Compound, Symmetry, System, Theory, Remark, Result
LiErGe(10-10), P-62m, terminated by Ge over Er, DFT (r2SCAN), -, work function Φ 4.24 eV
4H-SiC, -, Cl incorporated on the C sublattice complexed with N incorporated on the C sublattice, hybrid DFT (HSE06), Cl_C–N_C(+4) may not be converged; shallow levels aren't counted, max. stable charge state 4 e
MoTe0.515Se1.485, R3m, disordered solid solution, hybrid DFT (HSE06), -, "conduction band edge near k = (0.33, 0.33, 0.25) relative to the VBM 1.49 eV"
ZnGe0.875Sn0.125P2, I-42d, disordered solid solution, hybrid DFT (HSE06), -, "energy gap to the conduction band edge at the zone-boundary point k = (0.5, 0.5, 0) 1.99 eV; conduction band edge near k = (0, 0, 0.66) relative to the VBM 2.12 eV"
BiTiTaO6, P-31c, "(10-12) surface, ending in 2 O over 2 O and TiTa", DFT (r2SCAN), -, out-of-plane displacement of outer oxygen atoms (positive away from the slab centre) -0.07 angstrom
Bi2OS2(010), Cmc2_1, "terminated by S over Bi, from the bulk band edges", DFT (r2SCAN), -, ionization energy 4.92 eV
Bi2In4S9(001), P2_1/m, "terminated by Bi over S (out of InS2), S, InS (out of InS2) and In, from the bulk band edges", r2SCAN+rVV10, -, ionization energy 4.40 eV
FeB-type YPt, Pnma, "(100) surface, ending in Pt over Y", DFT (r2SCAN), -, work function Φ 3.88 eV